Simulation summary

When the Σ59 (7-13)[11-2] symmetric tilt grain boundary in bcc W is calculated with r2SCAN + Landauer transport (remark: this method missed its lab check; may not be converged), the AR is 1.29 fΩ m², the average reflection probability R is 52.7 % and the ballistic Landauer conductance per unit area is 0.4067 ×10¹⁵ S/m².